Simulation summary

r²SCAN+D3(BJ) run on Br2 La2 Si1 (P-3m1) (remark: without LO-TO splitting) finished: highest phonon wavenumber at q = 0 (without LO–TO splitting) = 285 1/cm
SevenNet-0 (machine-learned potential) run on Ni2 Pt12 Ru1 (I4/m) (remark: without LO-TO splitting) finished: highest phonon wavenumber at q = 0 (without LO–TO splitting) = 165 1/cm
PBEsol run on Se1 Sn3 Te2 (I4/mmm), using the Pb3SeTe2 cell parameters (remark: without LO-TO splitting) finished: highest phonon wavenumber at q = 0 (without LO–TO splitting) = 95 1/cm
PET-OMat-S (machine-learned potential) run on Hg2CdSeTe2 (P3m1) (remark: without LO-TO splitting) finished: highest phonon wavenumber at q = 0 (without LO–TO splitting) = 148 1/cm
rVV10 run on CH6BF4N3 (R3m), at 1 GPa (remark: without LO-TO splitting) finished: highest phonon wavenumber at q = 0 (without LO–TO splitting) = 3517 1/cm
PET-OMat-S (machine-learned potential) run on Bi1 S5 Sb1 Sn2 (Cmc21) (remark: without LO-TO splitting) finished: highest phonon wavenumber at q = 0 (without LO–TO splitting) = 271 1/cm
r2SCAN run on USn (R-3m), +0.8% uniaxial strain along [0001] (remark: doubtful; without LO-TO splitting) finished: highest phonon wavenumber at q = 0 (without LO–TO splitting) = 143 1/cm
PBEsol run on Cu3 Rh2 (R-3m) (remark: without LO-TO splitting) finished: highest phonon wavenumber at q = 0 (without LO–TO splitting) = 259 1/cm
PBEsol run on LaCoIr (Imma), at 20 GPa (remark: without LO-TO splitting) finished: highest phonon wavenumber at q = 0 (without LO–TO splitting) = 289 1/cm
MACE-MPA-0 (machine-learned potential) run on Bi1 Co2 O8 Sb1 (Immm) (remark: without LO-TO splitting) finished: highest phonon wavenumber at q = 0 (without LO–TO splitting) = 576 1/cm
MACE-MPA-0 (machine-learned potential) run on YScOS2 (P4/nmm) (remark: without LO-TO splitting) finished: highest phonon wavenumber at q = 0 (without LO–TO splitting) = 551 1/cm
MACE-MPA-0 (machine-learned potential) run on Au1 Ba1 Ge3 (I4mm) (remark: without LO-TO splitting) finished: highest phonon wavenumber at q = 0 (without LO–TO splitting) = 170 1/cm
PET-OMAD-S (machine-learned potential) run on Mg1 Se3 Sr2 (P-3m1) (remark: without LO-TO splitting) finished: highest phonon wavenumber at q = 0 (without LO–TO splitting) = 257 1/cm
PBEsol run on CrFe5Si2 (I4/mmm) (remark: doubtful; without LO-TO splitting) finished: highest phonon wavenumber at q = 0 (without LO–TO splitting) = 422 1/cm
PBEsol run on Ca1 Hf1 N2 (P4/nmm) (remark: without LO-TO splitting) finished: highest phonon wavenumber at q = 0 (without LO–TO splitting) = 756 1/cm
PBEsol run on Bi2 Sn2 Zn1 (I4/mmm) (remark: without LO-TO splitting) finished: highest phonon wavenumber at q = 0 (without LO–TO splitting) = 184 1/cm
PBEsol run on Ge3 Mo4 Ti1 (I4/mmm) (remark: without LO-TO splitting) finished: highest phonon wavenumber at q = 0 (without LO–TO splitting) = 271 1/cm
SevenNet-l3i5 (machine-learned potential) run on Cr1 Fe1 H1 (Pmma) (remark: without LO-TO splitting) finished: highest phonon wavenumber at q = 0 (without LO–TO splitting) = 1473 1/cm
MACE-MPA-0 (machine-learned potential) run on Ge5SSe3Te (I4mm) (remark: without LO-TO splitting) finished: highest phonon wavenumber at q = 0 (without LO–TO splitting) = 240 1/cm
PET-OMat-S (machine-learned potential) run on Zr2AgGa3 (R-3m) (remark: without LO-TO splitting) finished: highest phonon wavenumber at q = 0 (without LO–TO splitting) = 281 1/cm
MACE-MPA-0 (machine-learned potential) run on Cu3 In1 Se2 (C2/m) (remark: without LO-TO splitting) finished: highest phonon wavenumber at q = 0 (without LO–TO splitting) = 208 1/cm
MACE-MPA-0 (machine-learned potential) run on Al6 Co3 Cu1 (P3m1) (remark: without LO-TO splitting) finished: highest phonon wavenumber at q = 0 (without LO–TO splitting) = 345 1/cm
SevenNet-0 (machine-learned potential) run on ZrNb2Al4 (I4/mmm) (remark: without LO-TO splitting) finished: highest phonon wavenumber at q = 0 (without LO–TO splitting) = 362 1/cm
PET-OMAD-S (machine-learned potential) run on AgTl5 (P4/mmm) (remark: without LO-TO splitting) finished: highest phonon wavenumber at q = 0 (without LO–TO splitting) = 95 1/cm